DFT results

Task: estimate the DFT (PBEsol) result for the (010) surface of TiNbMoCo in Imm2 (6.4 Å film).
Answer: density of states within about 0.2 eV of the Fermi energy 1.319 states/eV per atom

Task: estimate the DFT (PBEsol) result for a (001)-oriented surface of Ru2CoAl2 in I4/mmm (film thickness 21.1 Å).
Answer: density of states within about 0.2 eV of the Fermi energy 0.862 states/eV per atom, spin polarization near the Fermi level -26.39 %, maximum site-projected spin moment 1.859 Bohr magnetons, MAE (positive for easy axis) 0.043 meV/atom and orbital magnetic moment μL of the most magnetic species 0.098 Bohr magnetons

Task: estimate the DFT (PBEsol) result for a (110)-oriented surface of rutile VO2 in P42/mnm (film thickness 6.4 Å).
Answer: density of states within about 0.2 eV of the Fermi energy 0.390 states/eV per atom, spin polarization near the Fermi level 53.62 % and maximum site-projected spin moment 0.837 Bohr magnetons

Task: estimate the HSE06 hybrid DFT result for FePt3Ni4 in Immm.
Answer: density of states within about 0.2 eV of the Fermi energy 0.286 states/eV per atom, spin polarization near the Fermi level -35.44 % and maximum site-projected spin moment 3.651 Bohr magnetons

Task: estimate the r2SCAN meta-GGA result for a (110)-oriented surface of Ca3CuN2O in P4/mmm (film thickness 12.3 Å).
Answer: density of states within about 0.2 eV of the Fermi energy 0.597 states/eV per atom

Q: What does r2SCAN+SOC give for a (110)-oriented surface of CaY2Au2CuIn3 in Amm2 (film thickness 5.4 Å) (remark: doubtful)?
A: The density of states within about 0.2 eV of the Fermi energy is 0.664 states/eV per atom.

Q: What does r2SCAN meta-GGA give for a (110)-oriented surface of Sc2PdAg in Fm-3m (film thickness 4.7 Å)?
A: The density of states within about 0.2 eV of the Fermi energy is 0.920 states/eV per atom.

Task: estimate the DFT (PBEsol) result for a (110)-oriented surface of TiNbV in P4/nmm (film thickness 4.5 Å).
Answer: density of states within about 0.2 eV of the Fermi energy 1.506 states/eV per atom

Q: What does r2SCAN meta-GGA give for the (110) surface of Ba4Mg5Y in P4/mmm (11.6 Å film)?
A: The density of states within about 0.2 eV of the Fermi energy is 1.094 states/eV per atom.

Task: estimate the r2SCAN meta-GGA result for a (110)-oriented surface of Ta5Mo4Ni in P4/mmm (film thickness 9.0 Å).
Answer: density of states within about 0.2 eV of the Fermi energy 0.758 states/eV per atom

Q: What does r2SCAN+SOC give for a (101)-oriented surface of La5In3 in I4/mcm (film thickness 11.0 Å)?
A: The density of states within about 0.2 eV of the Fermi energy is 1.036 states/eV per atom.

Task: estimate the DFT (PBEsol) result for a thin (101)-oriented layer of Fe6Co2N (thickness: approx. 8 Å, indexing: ordered cell, substitution: Ni for outermost Co).
Answer: density of states within about 0.2 eV of the Fermi energy 1.093 states/eV per atom, spin polarization near the Fermi level -45.32 % and maximum site-projected spin moment 2.360 Bohr magnetons

Task: estimate the DFT (PBEsol) result for a (101)-oriented surface of MgSc3Ni2 in P4/mmm (film thickness 9.1 Å).
Answer: density of states within about 0.2 eV of the Fermi energy 0.977 states/eV per atom

Q: What does r2SCAN meta-GGA give for a (101)-oriented surface of NbAu4 in I4/mmm (film thickness 11.4 Å)?
A: The density of states within about 0.2 eV of the Fermi energy is 0.517 states/eV per atom.

Q: What does DFT-LDA give for a (10-10)-oriented surface of Nb2C in P-3m1 (film thickness 13.5 Å)?
A: The density of states within about 0.2 eV of the Fermi energy is 0.672 states/eV per atom.

Q: What does r2SCAN+rVV10 give for a (100)-oriented surface of BaPd2P4 in I4/mmm (film thickness 13.6 Å)?
A: The density of states within about 0.2 eV of the Fermi energy is 0.183 states/eV per atom.

Q: What does DFT (PBEsol) give for Ca3Ni2Ga4 in C2/m?
A: The density of states within about 0.2 eV of the Fermi energy is 0.561 states/eV per atom, the G_Hill is 23.75 GPa, the E_VRH is 62.67 GPa, the Poisson's ratio (Hill) is 0.319, the longitudinal sound speed in the polycrystalline material is 4.301 km s⁻¹ and the transverse sound velocity vt of the polycrystalline aggregate is 2.216 km s⁻¹.

Task: estimate the DFT-LDA result for K2RuCl4Br2 in I4/mmm.
Answer: density of states within about 0.2 eV of the Fermi energy 0.612 states/eV per atom, spin polarization near the Fermi level -97.41 % and maximum site-projected spin moment 1.402 Bohr magnetons

Task: estimate the DFT-LDA result for a (101)-oriented surface of Ti2MoGe2 in P4/mbm (film thickness 12.3 Å).
Answer: density of states within about 0.2 eV of the Fermi energy 0.669 states/eV per atom

Q: What does DFT-LDA give for a (0001)-oriented surface of Fe2Co3 in R-3m (film thickness 8.1 Å)?
A: The density of states within about 0.2 eV of the Fermi energy is 0.933 states/eV per atom, the spin polarization near the Fermi level is -67.61 %, the maximum site-projected spin moment is 2.608 Bohr magnetons, the MAE (positive for easy axis) is 0.110 meV/atom and the orbital magnetic moment μL of the most magnetic species is 0.058 Bohr magnetons.

Q: What does HSE06 hybrid DFT give for a (110) film of CuAu5Sn4 (about 12 Å thick) (remark: doubtful)?
A: The density of states within about 0.2 eV of the Fermi energy is 0.303 states/eV per atom.

Q: What does AM05 give for a (110)-oriented surface of Co2Ni in I4/mmm (film thickness 8.6 Å)?
A: The density of states within about 0.2 eV of the Fermi energy is 1.323 states/eV per atom, the spin polarization near the Fermi level is -72.58 % and the maximum site-projected spin moment is 1.835 Bohr magnetons.

Q: What does DFT (PBEsol) give for a (11-20)-oriented surface of UCuGe in P-6m2 (film thickness 6.1 Å)?
A: The density of states within about 0.2 eV of the Fermi energy is 2.423 states/eV per atom, the spin polarization near the Fermi level is 77.63 % and the maximum site-projected spin moment is 2.212 Bohr magnetons.

Q: What does HSEsol give for a (11-20)-oriented surface of ZnNbF6 in P312 (film thickness 12.5 Å)?
A: The density of states within about 0.2 eV of the Fermi energy is 0.562 states/eV per atom.